DFT results

Task: estimate the ωB97M-V//r²SCAN+rVV10 result for the reaction O-H* + Mo(NMe2)4 → O-Mo(NMe2)3* + HNMe2 (Mo(NMe2)4 = tetrakis(dimethylamido)molybdenum) on amorphous HfO$_{2}$ with 6.7×10¹⁴ OH/cm² (lateral cell area: 1.19 nm²) (remark: r2SCAN+rVV10 missed its lab check on barriers; a spin crossing wasn't calculated; a structure isn't fully relaxed; its electronic state is in doubt; one patch of a glass that a learned potential made; the path was followed in a higher electronic state).
Answer: activation barrier (from the adsorbed state) 0.27 eV